Calculated properties

Within hybrid DFT (HSE06), LiSnF5 [C2/c] is found to have a calculated band gap of 7.26 eV.
AgBSe2 [I-42d] was studied in G₀W₀@r²SCAN, before the exciton, where its calculated band gap by G0W0, before the exciton equals 2.74 eV.